- La<sub>2</sub>CoC (lanthanum cobalt carbide) (space group Immm, no. 71): r2SCAN+rVV10 layer thickness between outermost nuclei 3.50 Å, layer spacing in the crystal 7.12 Å, shortest contact between layers 4.43 Å